First-principles data

a free-standing (001) film of 6 cation layers cut from monoclinic (P21/c) Hf0.5Zr0.5O2 (Hf and Zr in alternate planes, 2×1 cell, bare, doped with 1 Ta for Hf and 1 N for O per 53 Å² cell, dopants in the outermost cation layer at the face with the lower vacuum level before doping) was studied in PBEsol on r2SCAN+rVV10 geometries (remark: the same calculation in r2SCAN+rVV10 missed its lab check), where its segregation energy from the film's middle (negative if favorable) equals -0.602 eV per Ta.
Within r2SCAN on r2SCAN+rVV10 geometries, a free-standing (001) film of 6 cation layers cut from monoclinic (P21/c) HfO2 (2×1 cell, bare, doped with 1 Ta for Hf and 1 N for O per 53 Å² cell, dopants in the second cation layer) (remark: the same calculation in r2SCAN+rVV10 missed its lab check) is found to have a segregation energy from the film's middle (negative if favorable) of -0.121 eV per Ta.